Within harmonic transition-state theory on RPBE//rev-vdW-DF2, decomposition of adsorbed SiBrCH3 to adsorbed CH3 and adsorbed SiBr on the Mo(110) surface (remark: a reactant or product has no intact minimum) is found to have a log10 of the backward rate constant in site⁻¹ s⁻¹ at 300 °C and unit coverages of 3.0.

Within harmonic transition-state theory on rev-vdW-DF2, the bond scission of adsorbed SiH2F that gives SiH2* and F* on iridium (211) (remark: this method missed its lab check on barriers) is found to have a log10 of the backward rate constant in site⁻¹ s⁻¹ at 300 °C and unit coverages of 7.7.

SiI2 transfer from adsorbed cyclo[CH(SiI2)CHCHCHCH] to the Si-terminated C49-TiSi2(021) surface (axes a < c < b) to leave adsorbed Cp was studied in harmonic transition-state theory on RPBE//rev-vdW-DF2 (remark: an adsorbate has partly split), where its log10 of the backward rate constant in site⁻¹ s⁻¹ at 300 °C and unit coverages equals 4.2.

CH3CH2CH3(ads) → CH3CH2CH2(ads) + H(ads) on Al3Sc(111) with mixed Al/Sc termination was studied in harmonic transition-state theory on RPBE//rev-vdW-DF2, where its log10 of the backward rate constant in site⁻¹ s⁻¹ at 300 °C and unit coverages equals 3.3 and its log10 of the fraction of gas-phase collisions with the surface that lead to reaction at 300 °C equals -17.4.

the Langmuir-Hinshelwood step hfac* + CH3CH2OH* → Hhfac* + CH3CH2O* on Rh(111) (Hhfac: hexafluoroacetylacetone (enol), hfac: hexafluoroacetylacetonate) was studied in harmonic transition-state theory on rev-vdW-DF2 (remark: this method missed its lab check on barriers), where its log10 of the backward rate constant in site⁻¹ s⁻¹ at 300 °C and unit coverages equals 10.5.

the reaction HCl* + O* → OH* + Cl* on Al-terminated θ-CuAl2(001) precovered with 13.7 O per nm² (slab area 1.46 × 10⁻¹⁴ cm² per cell) was studied in harmonic transition-state theory on optB88-vdW//rev-vdW-DF2 (remark: the same calculation in rev-vdW-DF2 missed its lab check on clean surfaces' barriers; the surface itself rearranges; the layer rearranges into a lower form than its reference; the layer has a lower arrangement that the search missed; the layer rearranges into a higher form than its reference, and a lower one may exist; may include a further rebuilding of the surface; the path may rise further; only an estimate, as no saddle converged; may be too fast, as any rise to the separated fragments isn't counted), where its log10 of the backward rate constant in site⁻¹ s⁻¹ at 300 °C and unit coverages equals -10.2.

Within harmonic transition-state theory on RPBE//rev-vdW-DF2, the reaction AlH(CH3)2* + TiCl4* → AlH(CH3)2Cl* + TiCl3* on Al-terminated γ-TiAl(110) (remark: a bond is so stretched that an adsorbate may be little more than its pieces; may include the slab's own magnetism) is found to have a log10 of the backward rate constant in site⁻¹ s⁻¹ at 300 °C and unit coverages of 9.3.

the elementary step NH3* + F* → NH2* + HF* on Ni/Si-terminated NiSi(111) was studied in harmonic transition-state theory on r2SCAN+rVV10//rev-vdW-DF2 (remark: the same calculation in rev-vdW-DF2 missed its lab check on barriers; a lower minimum than the products' lies just after the saddle), where its log10 of the backward rate constant in site⁻¹ s⁻¹ at 300 °C and unit coverages equals 11.6.

Within harmonic transition-state theory on r2SCAN+rVV10//rev-vdW-DF2, the reaction MoF6* → MoF5* + F* on Si-terminated tetragonal MoSi2(112) precovered with 16.9 Si per nm² (1.24 nm² cell) (remark: the same calculation in rev-vdW-DF2 missed its lab check on clean surfaces' barriers; the surface itself rearranges; the layer rearranges into a lower form than its reference; an adsorbed state may be short-lived; a ligand has nearly left the adsorbed molecule; the layer has a lower arrangement that the search missed; counts from the reactant's rearranged layer; only an estimate, as no saddle converged; further bonds break past the saddle) is found to have a log10 of the backward rate constant in site⁻¹ s⁻¹ at 300 °C and unit coverages of 8.4.

the TaCl5* + AlI3* → AlClI3* + TaCl4* step on the (110) surface of Al3Ta with Al termination was studied in harmonic transition-state theory on optB88-vdW//rev-vdW-DF2 (remark: the same calculation in rev-vdW-DF2 missed its lab check on barriers; a bond is so stretched that an adsorbate may be little more than its pieces; the program warned about an electronic state; the path may rise further; a much lower path may exist; only an estimate, as no saddle converged; further bonds break past the saddle), where its log10 of the backward rate constant in site⁻¹ s⁻¹ at 300 °C and unit coverages equals -1.9.

the reaction Mo(NH2)F3* → Mo(NH2)F2* + F* on Mo/N-terminated β-Mo2N(001) was studied in harmonic transition-state theory on r2SCAN+rVV10//rev-vdW-DF2 (remark: the same calculation in rev-vdW-DF2 missed its lab check on barriers; an earlier saddle may be higher), where its log10 of the backward rate constant in site⁻¹ s⁻¹ at 300 °C and unit coverages equals 8.1.

Within harmonic transition-state theory on optB88-vdW//rev-vdW-DF2, *SiH3N(C(CH3)(NCH3))(CH3) → *SiH2N(C(CH3)(NCH3))(CH3) + *H over Ru(10-11) (remark: the same calculation in rev-vdW-DF2 missed its lab check on barriers; it probably has a faster way to split; no saddle, as the path falls straight to the products; a reactant or product has no intact minimum) is found to have a log10 of the backward rate constant in site⁻¹ s⁻¹ at 300 °C and unit coverages of 6.2.